Simulation summary

[PBEsol] Mg diffusion along the fcc Al Σ3[1-10](111) STGB (remark: the same calculation in r2SCAN missed its lab check): energy penalty for substitutional occupancy by Mg relative to its most stable state there = 0.00 eV, ΔE(Mg_Al–V_Al) vs. the lowest-energy Mg configuration there = 0.67 eV
[PBEsol] Mg migration along the Σ5 (310)[001] symmetric tilt grain boundary in fcc Cu (remark: the same calculation in r2SCAN missed its lab check): energy penalty for substitutional occupancy by Mg relative to its most stable state there = 0.00 eV, ΔE(Mg_Cu–V_Cu) vs. the lowest-energy Mg configuration there = 0.46 eV, interstitial or interstitialcy Mg defect energy, with the most stable Mg state there as zero = 0.23 eV